Simulation summary

When the tetragonal Al2RhFe (110) surface in P4/mmm, no. 123 (thickness t = 8.2 Å) is calculated with r2SCAN, the electronic DOS in a window of about ±0.2 eV centered on the Fermi energy is 0.432 states/eV per atom, the electron spin polarization in an energy window around EF is -0.15 % and the maximum site-projected spin moment is 2.568 μ_B.

We ran LDA on monoclinic Ni5Fe2 in C2/m, no. 12 and found that its electronic DOS in a window of about ±0.2 eV centered on the Fermi energy is 1.031 states/eV per atom, its electron spin polarization in an energy window around EF is -69.41 % and its maximum site-projected spin moment is 2.735 μ_B.

When tetragonal MoTa2Si2 in P4/mbm, no. 127 is calculated with HSE03, the electronic DOS in a window of about ±0.2 eV centered on the Fermi energy is 0.454 states/eV per atom.

When a slab cut parallel to the (110) plane of ZnZrSc2 (film thickness ~9 Å, plane indexed on the ordered lattice) is calculated with mTASK, the electronic DOS in a window of about ±0.2 eV centered on the Fermi energy is 0.424 states/eV per atom.

We ran BEEF-vdW on a slab cut parallel to the (100) plane of AuY (ca. 11 Å thick, outermost gold exchanged for palladium) and found that its electronic DOS in a window of about ±0.2 eV centered on the Fermi energy is 0.665 states/eV per atom.

When the monoclinic PdPtTeSe3 (010) surface in Pc, no. 7 (thickness t = 18.0 Å) is calculated with PBEsol, the electronic DOS in a window of about ±0.2 eV centered on the Fermi energy is 0.392 states/eV per atom.

We ran r2SCAN on cubic tantalum monoxide in Pm-3m, no. 221 and found that its electronic DOS in a window of about ±0.2 eV centered on the Fermi energy is 0.270 states/eV per atom.

We ran HSE06 on the tetragonal Mn3B2 (101) surface in P4/mbm, no. 127 (thickness t = 7.7 Å) and found that its electronic DOS in a window of about ±0.2 eV centered on the Fermi energy is 0.304 states/eV per atom, its electron spin polarization in an energy window around EF is 0.84 % and its maximum site-projected spin moment is 3.727 μ_B.

We ran LDA on MgLaGa2Al in I-4m2 and found that its electronic DOS in a window of about ±0.2 eV centered on the Fermi energy is 0.450 states/eV per atom.

We ran BLYP on the tetragonal AgMgSr6 (100) surface in I4/mmm, no. 139 (thickness t = 5.7 Å) (remark: doubtful) and found that its electronic DOS in a window of about ±0.2 eV centered on the Fermi energy is 0.809 states/eV per atom.

We ran SCAN+rVV10 on a free-standing 2D crystal of hexagonal Ni2AsSe2 in P63/mmc, no. 194 (4-layer) and found that its electronic DOS in a window of about ±0.2 eV centered on the Fermi energy is 0.469 states/eV per atom.

When the (110) surface of MgHfZn2 in Fm-3m (4.6 Å film) is calculated with PBEsol, the electronic DOS in a window of about ±0.2 eV centered on the Fermi energy is 0.942 states/eV per atom.

We ran PBEsol on the tetragonal NiCuLaGe2 (100) surface in I-4m2, no. 119 (thickness t = 4.2 Å) (remark: doubtful) and found that its electronic DOS in a window of about ±0.2 eV centered on the Fermi energy is 0.801 states/eV per atom.

When the tetragonal Mo5Ta4Ti (110) surface in P4/mmm, no. 123 (thickness t = 9.0 Å) is calculated with HSE06, the electronic DOS in a window of about ±0.2 eV centered on the Fermi energy is 0.667 states/eV per atom.

We ran TM on the monoclinic Y5TeSe5 (010) surface in C2/m, no. 12 (thickness t = 8.6 Å) and found that its electronic DOS in a window of about ±0.2 eV centered on the Fermi energy is 0.368 states/eV per atom.

When the tetragonal AgScY2 (110) surface in P4/mmm, no. 123 (thickness t = 9.9 Å) is calculated with HISS, the electronic DOS in a window of about ±0.2 eV centered on the Fermi energy is 0.864 states/eV per atom.

We ran SOGGA on the tetragonal FeIrCaGe2 (100) surface in I-4m2, no. 119 (thickness t = 8.1 Å) and found that its electronic DOS in a window of about ±0.2 eV centered on the Fermi energy is 0.765 states/eV per atom, its electron spin polarization in an energy window around EF is -27.87 % and its maximum site-projected spin moment is 2.247 μ_B.

When the rhombohedral CuLa2Si (11-20) surface in R3m, no. 160 (thickness t = 6.3 Å) is calculated with LDA, the electronic DOS in a window of about ±0.2 eV centered on the Fermi energy is 0.893 states/eV per atom.

We ran r2SCAN+SOC on the (110) surface of Zr4WZn3 in P4/mmm (11.8 Å film) and found that its electronic DOS in a window of about ±0.2 eV centered on the Fermi energy is 0.819 states/eV per atom.

We ran PBEsol on the hexagonal InZr3 (0001) surface in P63/mmc, no. 194 (thickness t = 10.3 Å) and found that its electronic DOS in a window of about ±0.2 eV centered on the Fermi energy is 1.553 states/eV per atom.

When orthorhombic IrMoTi3 in Cmcm, no. 63 is calculated with HSE06, the electronic DOS in a window of about ±0.2 eV centered on the Fermi energy is 0.812 states/eV per atom.

When the tetragonal AlZnCuPd (110) surface in P4mm, no. 99 (thickness t = 12.9 Å) is calculated with PBEsol (remark: doubtful), the electronic DOS in a window of about ±0.2 eV centered on the Fermi energy is 0.313 states/eV per atom.

We ran TM on a (010) film of MgIn3Sn2 (about 14 Å thick (on the ordered crystal's own axes)) (remark: doubtful) and found that its electronic DOS in a window of about ±0.2 eV centered on the Fermi energy is 0.501 states/eV per atom.

When the monoclinic AlV8Ge2 (001) surface in C2/m, no. 12 (thickness t = 16.8 Å) is calculated with r2SCAN, the electronic DOS in a window of about ±0.2 eV centered on the Fermi energy is 0.843 states/eV per atom.